{"formula": "Ag1 Al1 La4", "sg": "P4/mmm", "case": "neutral Al-on-La antisite defect (next to 4 Ag, 1 Al and 9 La), 24-atom cell, chemical potentials of the pure elements", "xc": "BEEF-vdW", "remark": "doubtful: it includes the strain energy of another functional's geometry", "formation energy E_f [eV]": 0.02}
{"formula": "Au3 In4", "sg": "I4̄3d", "case": "neutral In vacancy, 28-atom simulation cell, Au-rich chemical potentials", "xc": "rMS-RPBEl", "remark": "doubtful: it includes the strain energy of another functional's geometry", "formation energy E_f [eV]": 0.41}
{"formula": "S3 Se1 Sn1 Zr1", "sg": "Cm", "case": "neutral Se-on-S antisite defect (site 1 of 3), 36-atom cell, chemical potentials of the pure elements", "xc": "r2SCAN+D3(BJ)", "formation energy E_f [eV]": 0.30}
{"formula": "Nb1 Ru6 Ta2 Ti3", "sg": "P3̄m1", "case": "neutral Ta-on-Ru antisite defect (next to 4 Ta and 4 Ti), 36-atom cell, chemical potentials of the pure elements", "xc": "PBEsol", "formation energy E_f [eV]": 0.26}
{"formula": "Cl6 Cu2 Mo1", "case": "neutral Cl vacancy in a sheet, 36-atom cell, chemical potentials of the pure elements", "xc": "r²SCAN", "formation energy E_f [eV]": 1.86}
{"formula": "Sc2Pd2Ge3", "sg": "P21/m", "case": "neutral Sc vacancy (12-fold site), 28-atom cell, from the pure elements", "xc": "r²SCAN", "formation energy E_f [eV]": 3.12}
{"formula": "YSc2Zn", "sg": "P4mm", "case": "neutral Sc vacancy (4-fold site), 32-atom cell, from the pure elements", "xc": "PBEsol", "formation energy E_f [eV]": 1.82}
{"formula": "Cu1 In1 O8 W2", "sg": "P2", "case": "neutral W vacancy (site 2 of 2), 24-atom cell, chemical potentials of the pure elements", "xc": "MS1", "remark": "doubtful: it includes the strain energy of another functional's geometry", "formation energy E_f [eV]": 10.79}
{"formula": "Sc1 Zn2 Zr1", "sg": "Fm3̄m", "case": "neutral Zn-on-Sc antisite defect, 32-atom cell, chemical potentials of the pure elements", "xc": "PBEsol", "formation energy E_f [eV]": 0.76}
{"formula": "In1 Mg1 Pd14", "sg": "P4/mmm", "case": "neutral H interstitial, 32-atom cell, chemical potentials of the pure elements", "xc": "HSE06", "remark": "doubtful: it includes the strain energy of another functional's geometry", "formation energy E_f [eV]": -0.32}
{"formula": "CuB₂C₈N₈ (copper(II) tetracyanoborate)", "case": "neutral C vacancy (site 1 of 3) in a sheet, 19-atom cell, chemical potentials of the pure elements", "xc": "MACE-MPA-0 (machine-learned potential)", "formation energy E_f [eV]": 1.58}
{"formula": "Hf5 N6 Zr1", "sg": "Cm", "case": "neutral N vacancy (site 4 of 6), 36-atom cell, chemical potentials of the pure elements", "xc": "PBEsol", "formation energy E_f [eV]": 3.60}
{"formula": "La2 O6 Sc1 Y1", "sg": "Pm", "case": "neutral La vacancy (site 2 of 2), 30-atom cell, chemical potentials of the pure elements", "xc": "PBEsol", "formation energy E_f [eV]": 10.80}
{"formula": "Mg1 S1 Se7 Zn7", "sg": "Cm", "case": "neutral S self-interstitial, 32-atom cell, chemical potentials of the pure elements", "xc": "r²SCAN", "formation energy E_f [eV]": 1.85}
{"formula": "Sc4ZrCu", "sg": "P4/mmm", "case": "neutral Sc-on-Cu antisite, 24-atom cell, from the pure elements", "xc": "SevenNet-l3i5 (machine-learned potential)", "formation energy E_f [eV]": 1.23}
{"formula": "Pd5Al2", "sg": "P-1", "case": "neutral Al vacancy, 28-atom cell, Al-rich", "xc": "vdW-DF3-opt1", "remark": "doubtful: it includes the strain energy of another functional's geometry", "formation energy E_f [eV]": 3.17}